Simulation summary

NH2NH adsorbed on Ru(0001) precovered with 1.3 dmbd per nm², 1.59 nm² cell, dmbd: 2,3-dimethylbutadiene
functional: optB88-vdW//rev-vdW-DF2
remark: the same calculation in rev-vdW-DF2 missed its lab check on clean surfaces
formation energy with NH3(g) and H2(g) as reference states: 0.38 eV

Mo((CH3)3CN)(N(CH3)2) adsorbed on Mo(110)
functional: r²SCAN+rVV10//rev-vdW-DF2
remark: the same calculation in rev-vdW-DF2 missed its lab check
energy of formation from Mo(s), CH4(g), NH3(g) and H2(g): 2.91 eV